DFT results

CrIr3 (space group Pm-3m)
functional: DFT (PBE)
wavenumber of the lowest-lying optical phonon at the Brillouin zone centre (negative if imaginary): 122.4 1/cm

trigonal PbSn2Se3 (space group P-3m1, no. 164), uniaxial strain ε = -3% along [0001]
functional: DFT (PBEsol)
wavenumber of the lowest-lying optical phonon at the Brillouin zone centre (negative if imaginary): 40.41 1/cm

tetragonal LaRu2Ge2 (space group I4/mmm, no. 139), (110) biaxial strain, ε = -1%
functional: DFT (PBEsol)
wavenumber of the lowest-lying optical phonon at the Brillouin zone centre (negative if imaginary): 109.6 1/cm

layered LiCoO2 (space group R-3m), +1% biaxial strain in the (0001) plane
functional: DFT (PBE)
wavenumber of the lowest-lying optical phonon at the Brillouin zone centre (negative if imaginary): 213.1 1/cm

Tl3AsSe2S (space group Cm), -1.6% uniaxial strain along [001]
functional: DFT (PBE)
wavenumber of the lowest-lying optical phonon at the Brillouin zone centre (negative if imaginary): 22.21 1/cm

orthorhombic HfZrTi2Se8 (space group Cmm2, no. 35)
functional: DFT (PBE)
wavenumber of the lowest-lying optical phonon at the Brillouin zone centre (negative if imaginary): 22.99 1/cm

cubic SrTiO3 (space group Pm-3m, no. 221), uniaxial strain ε = +0.5% along [111]
functional: DFT-LDA
remark: doubtful
wavenumber of the lowest-lying optical phonon at the Brillouin zone centre (negative if imaginary): -57.65 1/cm

tetragonal HfGeO4 (space group P-421m, no. 113)
functional: DFT (r2SCAN)
wavenumber of the lowest-lying optical phonon at the Brillouin zone centre (negative if imaginary): 98.86 1/cm

InGaPAs (space group P3m1), +2.4% biaxial strain in the (0001) plane
functional: GFN1-xTB (tight binding)
wavenumber of the lowest-lying optical phonon at the Brillouin zone centre (negative if imaginary): 41.85 1/cm

WSe2, nanosheet
functional: DFT (PBEsol)
wavenumber of the lowest-lying optical phonon at the Brillouin zone centre (negative if imaginary): 171.3 1/cm

hexagonal LiBaAs (space group P-6m2, no. 187), (0001) biaxial strain, ε = -2.4%
functional: DFT (PBE)
wavenumber of the lowest-lying optical phonon at the Brillouin zone centre (negative if imaginary): 81.63 1/cm

orthorhombic In3GaAs3Sb (space group Amm2, no. 38)
functional: MACE-MPA-0 (machine-learned potential)
wavenumber of the lowest-lying optical phonon at the Brillouin zone centre (negative if imaginary): 37.55 1/cm